DFT results

crystal & space group & case & functional & remark & result \\
\hline
wurtzite ZnSe & P6$_3$mc & In dopant on a Zn site ($\mathrm{In_{Zn}}$) & r2SCAN with HSE06 band edges & further charges may be stable & number of unpaired electrons in the +1 charge state 0.00; number of unpaired electrons in the 0 charge state 1 \\
Ag1 Cl4 Mo1 & C2/c & - & hybrid DFT (HSE06) & - & calculated monolayer band gap 3.28 eV \\